Calculated properties

PBEsol run on monoclinic scandium niobate in P21, no. 4, in the AlNbO4 lattice finished: hole effective mass (harmonic mean over directions) = 1.664 mₑ
LDA (VWN) run on NiAs-type PtSb in P63/mmc, -1% biaxial strain in the (11-20) plane finished: density of states N(E) averaged over approximately EF ± 0.2 eV = 0.463 states/eV per atom
HSE06@PBE run on SnSi3O8 in P3, at 1.5 GPa finished: calculated Eg = 5.43 eV
PET-OMat-S (machine-learned potential) run on RhAl3 in Pm-3m, +1% uniaxial strain along [111] finished: lowest zone-center optical phonon frequency (negative if imaginary) = 109.6 cm⁻¹
GFN1-xTB (tight binding) run on orthorhombic Al2 As3 Ga1 in Imm2, no. 44 finished: compression modulus = 63 GPa
LDA run on rhombohedral Al2 As1 P1 in R3m, no. 160 finished: elastic modulus C13 = 43.92 GPa, elastic modulus C33 = 159.5 GPa, elastic modulus C44 = 38.79 GPa, polycrystalline Poisson's ratio ν (Hill average) = 0.273, Vickers hardness HV from an empirical formula = 6.670 GPa, longitudinal acoustic velocity (polycrystalline average) = 6.712 km/s
r2SCAN run on tetragonal In1 O4 Sr1 V1 in I4mm, no. 107, pressure: 2.5 GPa (remark: doubtful: the cells may be in different spin or electronic states, so their differences needn't come from the stated change) finished: volume change = -2.257 %
PBEsol run on hexagonal As2 P1 Tl1 Zn3 in P-6m2, no. 187, +1% (0001) biaxial strain finished: calculated Eg = 0.00 eV
PET-OMat-S (machine-learned potential) run on monoclinic Ge1 Pd2 Si3 V2 in Pm, no. 6 (remark: without LO-TO splitting) finished: top zone-centre optical mode = 396 cm⁻¹
WC run on tetragonal Fe2 Pd1 Pt1 in I4/mmm, no. 139 finished: density of states N(E) averaged over approximately EF ± 0.4 eV = 0.775 states/eV per atom, spin polarisation near the Fermi level = -50.07 %, largest local magnetic moment (spin contribution) = 2.993 μ_B
GFN1-xTB (tight binding) run on tetragonal Ge5 Si3 Sn2 in I-4m2, no. 119, +1.5% (100) biaxial strain finished: cell volume per atom = 25.4 A^3/atom
HSE06@PBE run on defect chalcopyrite CdGa2S4 in I-4 finished: calculated smallest direct gap = 3.174 eV [experimental value: smallest direct gap 3.44 eV (direct, optical absorption)]
PET-OMat-S (machine-learned potential) run on CdSnTe3 in R3m, +4.5% uniaxial strain along [1-100], other dimensions held finished: energy relative to the unstrained structure = 6.677 meV/atom, σ_uniaxial (tensile > 0) = 1.110 GPa
PBE run on orthorhombic Hf1 O4 Sn1 in Cmmm, no. 65 (remark: doubtful: it includes the strain energy of another functional's geometry) finished: enthalpy of formation = -2.55 eV atom⁻¹
PBE run on orthorhombic Ca1 O6 Pb1 Sn2 in Amm2, no. 38, pressure: 4 GPa finished: cell volume per atom = 13.3 A^3/atom
PBE run on rhombohedral IGZO in R3m, no. 160, +1% (0001) biaxial strain finished: lattice parameter a = 3.394 angstrom, c = 25.90 angstrom, calculated density = 6.051 g cm⁻³, average nearest-neighbor distance = 2.016 angstrom, shortest In–neighbor distance in the first coordination shell = 2.226 angstrom, maximum distance from In to its first-shell neighbors = 2.232 angstrom [experimental value: InGaZnO4 (amorphous): density 5.9 g/cm³ (film, X-ray reflectivity)]